Computed values

Compound & Case & Theory & Remark & Result \\
\hline
dried amorphous SiO2, with strained, exposed Si and 1.4 free OH per nm² & band of the O-H stretch of OH bonded to Si (2 modes per cell), 1.5 nm² cell & r2SCAN+rVV10 & one small patch, and a learned potential made the glass & mean bond distance of the stretching bonds 0.959 Å; Cartesian force constant of the bonded pair projected onto the bond axis 50.8 eV/Å² \\
Si(001)-(2×1) surface terminated with chlorine except at the reaction site & band of the Si-Cl stretch of Cl bonded to Si (one mode per cell) at the reacting site after the step AsCl3(g) → AsCl2* + Cl* (at the two atoms of one dimer (bare Si and bare Si)), cell area 2.4 nm² & GGA-PBEsol & the product may have lower forms & mean bond distance of the stretching bonds 2.061 Å \\
GaN(10$\bar{1}$0) surface with each top-layer Ga capped by one NH$_2$ and each top-layer N by one H & band of the Ga-N stretch of NH2 bonded to Ga (mixed with the antisymmetric Ga-N stretch of NH bonded to three Ga; skeletal bend at NH bonded to three Ga; 6 modes per cell), cell area 1.0 nm² & rev-vdW-DF2 & - & mean bond distance of the stretching bonds 1.904 Å \\
hydroxylated monoclinic HfO2(-111), with 2.3 terminal OH and 2.3 bridging OH per nm² & band of the O-H stretch of hydrogen-bonded OH bonded to two Hf (the higher in wavenumber of 2 such; one mode per cell) at the reacting site before the step (O)2HfCl2* + H2O → (O)2HfCl(OH)* + HCl (earlier: HfCl4 binds at O-H and loses Cl as HCl, then the grafted group loses Cl as HCl to another O-H), 1.3 nm² cell & GGA-PBEsol & - & mean bond distance of the stretching bonds 1.009 Å \\
Ge(100)-2×1 saturated with one OH and one H per dimer (OH groups aligned on one side of the row) & band of the Ge-H stretch of GeH bonded to three Ge (one mode per cell) at the reacting site before the step O-H* + MoO2Cl2 → O-MoO2Cl* + HCl, cell area 1.3 nm² & rev-vdW-DF2 & - & mean bond distance of the stretching bonds 1.554 Å \\
a-Si$_2$N$_2$O surface model with a mixed termination of NH$_2$ at 1.7/nm², OH at 3.4/nm² and NH at 3.4/nm² & band of the N-H stretch of hydrogen-bonded NH bonded to two Si (the lower in wavenumber of 2 such; one mode per cell), cell area 1.2 nm² & rev-vdW-DF2 & one small patch, and a learned potential made the glass & mean bond distance of the stretching bonds 1.029 Å \\
bare ruthenium (0001) substrate & band of the antisymmetric C-H stretch of CH3 bonded to Si (2 modes per cell) at the reacting site before the step Cl* + SiMe3* → SiMe3Cl (earlier: SiMe3Cl dissociates at its bond to Cl), cell area 1.0 nm² & rev-vdW-DF2 & - & mean bond distance of the stretching bonds 1.102 Å \\
hydroxylated α-Al$_2$O$_3$(0001) (15.3 bridging OH/nm²) & band of the antisymmetric Mo-F stretch of F bonded to Mo (mixed with the bend of OH bonded to two Al; 2 modes per cell) at the reacting site before the step O-H* + O-MoF5* → (O)2MoF4* + HF (earlier: MoF6 binds at O-H and loses F as HF), cell area 1.4 nm² & GGA-PBEsol & - & mean bond distance of the stretching bonds 1.880 Å \\